DFT results

BaAg2In (space group #194) by r2SCAN => reflection dip wavelength λ_dip 420 nm, reflectivity at the dip wavelength 27 %
AuNb2Te4 (space group #156) by r²SCAN+rVV10 => reflection dip wavelength λ_dip 450 nm, reflectivity at the dip wavelength 38 %
Li7Sn3 (space group #11) by r2SCAN => reflection dip wavelength λ_dip 700 nm, reflectivity at the dip wavelength 42 %
La6CoRhIr2 (space group #146) by r2SCAN => reflection dip wavelength λ_dip 430 nm, reflectivity at the dip wavelength 47 %
Sr2Cu4Sn3Ge (space group #115) by r2SCAN => reflection dip wavelength λ_dip 490 nm, reflectivity at the dip wavelength 30 %
Y2VNi9 (space group P4/mmm) by r2SCAN => reflection dip wavelength λ_dip 700 nm, reflectivity at the dip wavelength 56 %
Ti6VIn (space group #166) by r2SCAN => reflection dip wavelength λ_dip 460 nm, reflectivity at the dip wavelength 48 %
SrTcMnP2 (space group I-4m2) by r2SCAN => reflection dip wavelength λ_dip 400 nm, reflectivity at the dip wavelength 34 %
Sc4SbTe2Se (space group #10) by r2SCAN => reflection dip wavelength λ_dip 490 nm, reflectivity at the dip wavelength 28 %
SmPtSn (space group #189) by r2SCAN => reflection dip wavelength λ_dip 480 nm, reflectivity at the dip wavelength 42 %
Ba2Mg4Ga3Al (space group #115) by r2SCAN => reflection dip wavelength λ_dip 700 nm, reflectivity at the dip wavelength 42 %
ZrNi4Ga3 (space group R-3m) by r2SCAN => reflection dip wavelength λ_dip 410 nm, reflectivity at the dip wavelength 38 %